Q: What does DFT (r2SCAN) give for Sc3AlGeO8 (space group Cm) (remark: doubtful: the cell and its end members may not have kept one structure)?
A: The mixing enthalpy with respect to C2/m Al4GeO8 and C2/m Sc4GeO8 is 61.22 meV atom⁻¹.

Task: estimate the DFT (PBEsol) result for Sc2Al2GeO8 (space group C2/m) (remark: doubtful: the cell and its end members may not have kept one structure).
Answer: mixing enthalpy with respect to C2/m Al4GeO8 and C2/m Sc4GeO8 55.98 meV atom⁻¹